DFT results

Calculations on SnGePb3Si3 (Cm) with SCAN (remark: doubtful: the cell and its end members may not have kept one structure) yield a SnGeSi6–SnGePb6 mixing energy (P-42m endmembers as reference) of 204.9 meV per atom.

With WC, we obtain for monoclinic SnGePbSi5 (Cm) (remark: doubtful: it includes the strain energy of another functional's geometry) a SnGeSi6–SnGePb6 mixing energy (P-42m endmembers as reference) of 101.6 meV per atom.